Crystal, Symmetry, Case, Method, Remark, Result
tetragonal yttrium gallium nitride (YGa3N4), #121, -, optB88-vdW, -, V/N 13.4 Å3/atom
NiSiP2, C2, -, LAK, -, N(E) within ~0.4 eV of EF 0.398 states/eV per atom
Hf3BN2, Immm, -0.75% biaxial strain in the (001) plane, r2SCAN+rVV10, -, V/N 12.1 Å3/atom
MgPtO3, R3c, -, r²SCAN, -, V/N 10.5 Å3/atom
monoclinic cesium barium cadmium selenide (Cs2BaCd2Se4), #12, +2.4% uniaxial strain parallel to [100], r²SCAN, -, a-axis lattice constant 17.86 Å; lattice constant b 4.519 Å; c-axis length 8.709 Å; crystallographic density Dx 4.785 g cm⁻³; average nearest-neighbor distance 2.949 Å; min. Ba–1NN distance 3.246 Å
rhombohedral indium gallium aluminum antimonide (InGa3Al4Sb8), #160, -, GGA-PBEsol, -, crystallographic density Dx 4.931 g cm⁻³; average nearest-neighbor distance 2.664 Å; a-axis lattice constant 4.376 Å; c-axis length 85.64 Å; average Sb-site bond length (4 nearest neighbors) 2.679 Å
trigonal thallium mercury rhodium iodide (TlHgRhI6), #149, -, HSE, -, formation energy per atom -0.53 eV/atom
tetragonal BeZnGe2As4, #121, -, PET-OMAD-S (machine-learned potential), without LO-TO splitting, ω_max(Γ) 532 cm⁻¹
tetragonal B7NP6, #119, -1.2% uniaxial strain parallel to [001], r²SCAN, -, V/N 10.7 Å3/atom
monoclinic lanthanum yttrium oxide (La2YO3), #12, -, HSE, -, N(E) within ~0.4 eV of EF 0.350 states/eV per atom
tetragonal Mn-Au compound MnAu7, #139, -, GGA-PBEsol, -, N(E) within ~0.4 eV of EF 0.396 states/eV per atom; maximum zone-centre vibrational frequency of the computational cell 161.8 cm⁻¹; maximum local spin moment 4.216 μ_B
monoclinic magnesium tungsten sulfide (MgWS4), #13, -, HSE, -, computed lowest direct band-gap energy E_dir 0.465 eV
monoclinic AlInSi2S6, #8, "under uniaxial strain of +2.4% in the [100] direction, other dimensions fixed", HSE06+D3(BJ), -, lowest zone-center optical phonon frequency (negative if imaginary) 66.16 cm⁻¹
tetragonal lithium niobium oxide (Li3NbO4), #121, -, r²SCAN, -, lowest zone-center optical phonon frequency (negative if imaginary) 256.0 cm⁻¹; direction-averaged optical dielectric constant 3.049; direction-averaged n(0) 1.746; birefringence (ne − no) -0.012
Ti2CuB2, Cmmm, -, r2SCAN+SOC, -, formation energy per atom -0.71 eV/atom
triclinic CsGeTeS2, #1, -, optB88-vdW, -, V/N 34.7 Å3/atom